DFT results

compound  symmetry  method  Θ_D (elastic) [K]
cubic TiRhCuAl  F-43m, no. 216  PBEsol  385.3